Calculated properties

Formula  Space group  System  Functional  Calculated VBM–CBM gap [eV]
FeCo4  -  (0001)-oriented film, ~8 Å slab cut parallel to {111} of the cubic parent structure, with Pt occupying the outermost Co sites  PBEsol+DMFT  0.00
CrN2  P-6m2, No. 187  -  TM  0.50
Rh2Ni3  R-3m  (10-11) surface, 8.9 Å film  HSE06  0.00
PdNi2B  Cmcm, No. 63  -  optB88-vdW  0.00
Li8TeSe3O16  P2, No. 3  -  SCAN  2.60
BaPdAlSi2  I-4m2, No. 119  -  PBEsol+SOC  0.00
Ti4Mo(1 0 1)  I4/m, No. 87  8.7 Å thick  r2SCAN  0.00
BaLaPSe  R3m, No. 160  -  B3PW91  1.91
GaAlN2  -  (010)-oriented film, thickness ≈ 8 Å, B substituted for the outermost Ga  TASK  2.35
HfRh3Ge2(10-10)  P6_3/mmc, No. 194  7.3 Å thick  HSE06  0.00
K2HgSeTe(1 0 0)  P2_1/m, No. 11  15.9 Å thick  HSE06  1.70
TaVB4(11-20)  P6/mmm, No. 191  6.1 Å thick  HSE06  0.00